Simulation summary

Ni diffusion along the (11-24)[1-100] symmetric tilt grain boundary in hcp Ru
functional: r²SCAN
remark: this method missed its lab check
Q along [1-100] (formation + migration): 2.48 eV
Q along [22-4-3] (formation + migration): 2.16 eV
minimum activation energy over directions, referenced to bulk diffusion: -2.66 eV
segregation-corrected activation energy difference, Qgb + E_seg − Q_bulk (easiest direction): -3.02 eV

iodine transfer from cyclo[CH(SiI2)CHCHCHCH]* to the Ni/Si-terminated NiSi(010) surface (axes b < a < c), giving cyclo[CH(SiI)CHCHCHCH]* + I*
functional: optB88-vdW//rev-vdW-DF2
remark: not checked against measurements; a bond is so stretched that an adsorbate may be little more than its pieces
energy change of the surface reaction, each species adsorbed on its own: -0.25 eV

amorphous Ga-Zn oxide (Ga:Zn = 5:1), O atom (bonded to 3 Ga; 3.75 Å from the defect) at an O vacancy with one H 2.2 Å away (charge -1; as H on metal; the missing O was bonded to 2 Ga and 1 Zn; the metals nearest to the vacant site are Ga at 1.6 Å, Ga at 1.7 Å, Zn at 2.4 Å, Ga at 3.0 Å and Ga at 3.1 Å)
functional: LAK on r2SCAN geometries
remark: such values missed their lab check; a learned potential made the glass; metals trap two of the electrons
¹⁷O quadrupole coupling constant (C_Q): 4.93 MHz

non-crystalline SiO2 with 2.1 O–Si(CH3)3 and 2.1 OH per nm², one impact of a neutral 25 eV Ar atom, incident along the normal, on a line that passes 1.65 Å from H 1.5 Å above the top and 0.92 Å from O 1.2 Å below the top, slab at 0 K, depths below the host's highest atom, negative above it
functional: r2SCAN molecular dynamics
remark: one trajectory, not a mean; a learned potential made the glass
projectile depth d(t = 1.2 fs): -3.97 Å
projectile depth d(t = 7.1 fs): -3.32 Å
projectile depth d(t = 13 fs): -2.67 Å
projectile depth d(t = 19 fs): -2.03 Å
projectile depth d(t = 25 fs): -1.38 Å
projectile depth d(t = 31.1 fs): -0.74 Å